First-principles data

Calculations on PtZn2Sn [#194] (in the unit cell of PtZn2Ge) with PBEsol (remark: doubtful: the k-mesh, or the interpolation on it, may be too coarse) yield an electronic DOS in a window of about ±0.2 eV centered on the Fermi energy of 0.210 states/eV per atom.
With HSE06, we obtain for SrY2S4 [#10] an E_f of -2.33 eV/atom.
With HSE06+D3, we obtain for C3ClN [P21/m] (at 3 GPa) a computed minimum vertical band gap of 4.721 eV.
With vdW-DF-C09, we obtain for Sn3SSe5 [#8] (in the unit cell of Pt3SSe5) an electronic DOS in a window of about ±0.2 eV centered on the Fermi energy of 0.109 states/eV per atom.
With PBEsol, we obtain for La3RuAl [#69] an electronic DOS in a window of about ±0.2 eV centered on the Fermi energy of 0.766 states/eV per atom.
Calculations on Ta2Cr3C2N3 [#156] with PBEsol yield an E_f of -0.59 eV/atom.
Calculations on Pb2SeS [#123] ([001]–[110] shear strain: +3%) with LDA yield a strain energy of 1.527 meV atom⁻¹ and a shear stress of 0.631 GPa.
Calculations on Ir2Cu3Al3 [#156] with r2SCAN yield a unit cell dimension a of 4.162 Å, a c of 7.628 Å, a ρ of 9.520 g/cm³, an average nearest-neighbor distance ⟨d_NN⟩ of 2.469 Å, a shortest bond length from Ir to its first coordination sphere of 2.406 Å and a longest Ir bond length in the first coordination shell of 2.777 Å.